Calculated properties

Ga7P6As (R3), neutral Ga vacancy (V(Ga)) (site 2 of 3), 28-atom cell / hybrid DFT (HSE06) (remark: doubtful: a missing or small moment may come from starting with too little spin, or none) / calculated widest gap near the Fermi level 1.925 eV / calculated gap between filled and empty levels 0.000 eV
Al2PtRh (P4/mmm) / DFT-LDA / density of states within about 0.4 eV of the Fermi level 0.292 states/eV per atom
BaAgIn6 (P4/mmm), Pt substituting for Ag, 1 in 4 / hybrid DFT (HSE06) / density of states within about 0.4 eV of the Fermi level 0.300 states/eV per atom
Pd2PtTe4Se2 (Cm) / hybrid DFT (HSE06) (remark: doubtful: the average over energy may be far from the value at the Fermi level itself, and can even change the other way) / density of states within about 0.4 eV of the Fermi level 0.271 states/eV per atom
AlCu2Ni (I4/mmm) / EAM (force field) (remark: doubtful: it relaxed to a cell whose proportions differ from the given one's by over 8%) / volume 12.9 Å³ per atom
(10-11)-oriented Sn3Pt2 surface (R-3c), 11.1 Å film / hybrid DFT (HSE06) (remark: doubtful) / density of states within about 0.2 eV of the Fermi level 0.416 states/eV per atom
bixbyite In2O3, substitutional As impurity at the In site (As(In)) (site 1 of 2), 1 in 16 / TM / calculated widest gap near the Fermi level 0.976 eV / calculated gap between filled and empty levels 0.976 eV; vs expt.: undoped In2O3 (bixbyite, Ia-3): optical gap = 3.71 eV
Pr2O2S (P-3m1) / HISS / magnetic moment 0.80 μB per atom
Al16Pt7Ti6 (Fm-3m), substitutional In impurity at the Al site (In(Al)) (13-fold site), 1 in 16 / DFT (r2SCAN) / density of states within about 0.4 eV of the Fermi level 0.297 states/eV per atom
InGaAl4Sb6 (Pm), neutral Ga-on-Sb antisite (site 4 of 6), 48-atom cell / DFT (r2SCAN) / mean outward shift of the defect site's first shell of neighbours -0.152 Å / largest shift of a host atom 0.194 Å
Ti3Pd7 (C2/m) / PET-OMAD-S (machine-learned potential) (remark: without LO-TO splitting) / highest zone-center phonon 243 cm⁻¹
(11-20)-oriented U2SbN2 surface (P-3m1), 5.7 Å film / hybrid DFT (HSE06) / magnetic moment 0.60 μB per atom
(100)-oriented Au2SrP surface (I-4m2), 6.5 Å film / DFT (PBEsol) / work function 3.67 eV
Ta2S, 2D sheet / DFT (r2SCAN) / work function 3.90 eV
GaPt4Sc5 (P4/mmm), substitutional Hg impurity at the Ga site (Hg(Ga)), 1 in 4 / DFT (r2SCAN) / substitution energy 0.40 eV
BiScO4 (P2/c) / DFT (PBEsol) / formation energy -2.02 eV per atom
Y3Sc3C2 (C2) / hybrid DFT (HSE06) / volume 22.5 Å³ per atom
HfPtS2Se2 (P-3m1), Br substituting for Se, 1 in 8 / r2SCAN+rVV10 / largest spin moment on one atom 0.100 μB
V2ZnO6 (Amm2) / MACE-MPA-0 (machine-learned potential) / lowest optical phonon at the zone centre (negative if imaginary) 70.43 cm⁻¹
ScCoIn5 (P4/mmm), neutral In vacancy (11-fold site), 28-atom cell / vdW-DF3-opt2 / density of states within about 0.4 eV of the Fermi level 0.493 states/eV per atom
ZnCuLa4 (P4/mmm), substitutional Ni impurity at the Cu site (Ni(Cu)), 1 in 4 / r2SCAN-L (remark: doubtful: it includes the strain energy of another functional's geometry) / substitution energy -0.04 eV
Ti7AgZn6O21 (R3), far pair / MACE-MPA-0+D3(BJ) (machine-learned potential) / interaction energy of the pair (negative for attraction) 0.204 eV
NaMg2AlSe2S2 (Fmm2) / vdW-DF2 (remark: doubtful: it relaxed to a cell whose proportions differ from the given one's by over 8%) / hole mass (harmonic mean over directions) 1.828 m_e / shear modulus (Hill average) 16.90 GPa / Young's modulus (Hill average) 44.81 GPa / highest zone-centre vibration of the computed cell 390.3 cm⁻¹ / energy of mixing from NaMg2AlS4 and NaMg2AlSe4 in the I-42m structure 7.493 meV/atom / Poisson's ratio (Hill average) 0.326
CuBa2O3 (Immm), substitutional Zr impurity at the Ba site (Zr(Ba)), 1 in 10 / DFT (r2SCAN) / substitution energy -1.92 eV
LiNbO3-type ZnSnO3 (R3c), In substituting for Zn, 1 in 8 / DFT (r2SCAN) / lattice constant a 5.326 Å / lattice constant c 14.15 Å / mean distance from the doped site to its 3 nearest neighbours 2.099 Å / change in volume per atom 2.544 %
ZrTiC2 (R-3m) / hybrid DFT (HSE06) / density of states within about 0.2 eV of the Fermi level 0.105 states/eV per atom
(11-20)-oriented AgAuSr surface (P-6m2), 9.4 Å film / rMS-RPBEl (remark: doubtful: it includes the strain energy of another functional's geometry) / surface energy 0.69 J/m²
Fe5As4 (Imm2) / PBEsol+DMFT / calculated band gap 0.00 eV
Sc4Y4As4Bi3Sb (R3m) / PET-OMat-S (machine-learned potential) / elastic constant C44 49.61 GPa / highest zone-centre vibration of the computed cell 219.1 cm⁻¹ / energy of mixing from ScYAsSb and ScYAsBi in the R3m structure 1.344 meV/atom / Poisson's ratio (Hill average) 0.273 / longitudinal speed of sound in a polycrystal 4.179 km/s / transverse speed of sound in a polycrystal 2.334 km/s
Fe2ScSiC (Cmcm) / rev-vdW-DF2 / density of states within about 0.4 eV of the Fermi level 0.852 states/eV per atom
(001)-oriented CuAu2 surface (I4/mmm), 22.9 Å film / HSEsol+SOC (remark: doubtful: the k-mesh, or the interpolation on it, may be too coarse) / work function 5.11 eV
Ga2Pt2Ba, (100)-oriented film, about 9 Å thick, with Al for the outermost Ga / DFT (PBEsol) / density of states within about 0.2 eV of the Fermi level 0.474 states/eV per atom